First-principles data

ordered SrZr0.5Hf0.5O3 (No. 12); HSE06 hybrid DFT; electron band mass: 0.59 m₀
Li2CdPbO4 (Imma), Imma order with 46% unlike pairs; MS0 (remark: doubtful: it includes the strain energy of another functional's geometry); ΔHf: -1.37 eV atom⁻¹
NbCuO3 (No. 148); PET-OMat-S (machine-learned potential) (remark: without LO-TO splitting); highest-frequency Γ mode without LO–TO splitting: 644 cm^-1
CaNaAs (No. 216); r²SCAN50; computed energy band gap: 4.37 eV
Bi2Hf6As (No. 189); HSE06 hybrid DFT; density of states within about 0.2 eV of the Fermi energy: 0.474 states/eV per atom
NbZr2CrN4 (No. 119), ferromagnetic (001) sheets with alternating magnetization; DFT (PBEsol); V/N: 10.8 Å^3/atom
Ag2CaGe2 (No. 139); WC; density of states within about 0.2 eV of the Fermi energy: 0.299 states/eV per atom
Ta2RuCo (P4/mmm); SevenNet-l3i5 (machine-learned potential); ΔHf: -0.26 eV atom⁻¹
orthorhombic silicon(IV) sulfide (No. 72), -4.5% biaxial strain parallel to (010), zero out-of-plane strain; RS-DDH; imaginary part of the refractive index at 589 nm: 0.000
Au3Ti (No. 59); revTPSS (remark: doubtful: it includes the strain energy of another functional's geometry); ΔHf: -0.35 eV atom⁻¹
CrW4NbTiTa (No. 166), R-3m site ordering, fraction of unlike pairs = 0%; AM05 (remark: doubtful: it includes the strain energy of another functional's geometry); ΔHf: 0.02 eV atom⁻¹
CaBi3Fe3TiO12 (R3); DFT (PBEsol) (remark: doubtful); ΔHf: -1.73 eV atom⁻¹